Calculated properties

At the DFT-PBEsol level, W2MoSi6 (space group Fmmm) (-0.75% uniaxial strain along [001]) shows a strain energy of 1.083 meV/atom and a longitudinal stress in uniaxial tension (+) or compression (−) of -3.497 GPa.
According to PW91, Sc5InN6 (space group P2/m) (+2% uniaxial strain along [010]) has a directional harmonic mean hole mass ⟨1/m_h*⟩⁻¹ of 0.453 m₀.
At the DFT-PBE level, ZnCd2SSe2 (space group Imm2) shows a density ρ of 5.057 g/cm³, a mean NN distance of 2.493 Å, an a of 4.170 Å, a unit-cell edge length b of 12.68 Å, a length of lattice vector c of 5.967 Å and an average distance from the Zn site to its 4 nearest neighbors of 2.453 Å.
According to DFT (r2SCAN), monoclinic Bi2NbTaO10 (space group Pm) has a calculated bandgap of 0.27 eV.
At the DFT-PBE level, La3Ni3Si7 (space group Amm2) shows a largest local magnetic moment (spin contribution) of 0.000 μB.
At the DFT (r2SCAN) level, cubic SiMo (space group Pm-3m) shows a D(E) averaged from about 0.2 eV below to about 0.2 eV above E_F of 1.114 states/eV per atom and a mean Fermi velocity ⟨v_F⟩ of 4.477 10⁵ m/s.
According to PET-OMAD-S (machine-learned potential), delta-gallium monoselenide (space group P6_3mc) (remark: doubtful: it includes the strain energy of another functional's geometry) has a ΔE (vs. P-6m2 phase) of 0.20 meV/atom.
According to DFT-PBE, tetragonal Al2AgCo (space group P4/mmm) (remark: doubtful: it includes the strain energy of another functional's geometry) has an E_f of -0.30 eV per atom.
According to DFT-PBE, monoclinic NiPtSi2 (space group P2_1) (under biaxial strain of +2% in the (001) plane) (remark: doubtful) has a strain energy of 5.612 meV/atom.
According to MACE-MPA-0 (machine-learned potential), rhombohedral AgBiSe2 (space group R-3m) (+1.2% uniaxial strain along [11-20]) has a lowest Γ-point phonon frequency excluding acoustic modes (imaginary reported as negative) of 53.09 cm-1.
At the MACE-MPA-0 (machine-learned potential) level, rhombohedral Ga2InScO6 (space group R3) (at 12 gigapascals) shows a volume of 10.5 Å³ per atom.
At the DFT-PBEsol level, Mg2SnGeN4 (space group Pc) (+2% uniaxial strain along [001]) shows a directional harmonic mean hole mass ⟨1/m_h*⟩⁻¹ of 0.490 m₀, a strain energy of 2.815 meV/atom and a longitudinal stress in uniaxial tension (+) or compression (−) of 3.653 GPa.
At the DFT-PBEsol level, hexagonal LaB2 (space group P6/mmm) (under biaxial strain of +1.5% in the (11-20) plane) (remark: without LO-TO splitting) shows an ω_max(Γ) of 605 cm-1.
According to DFT (r2SCAN), hexagonal VTaN2 (space group P-6) (remark: doubtful: it includes the strain energy of another functional's geometry) has an E_f of -1.29 eV per atom.
According to rigid-ion Morse (force field), cubic strontium titanium trioxide (uniaxially strained by -1% along [110]) has a lowest Γ-point phonon frequency excluding acoustic modes (imaginary reported as negative) of 167.8 cm-1.
According to HSEsol, orthorhombic Cu2NaBr3 (space group Cmcm) has a calculated bandgap of 2.92 eV.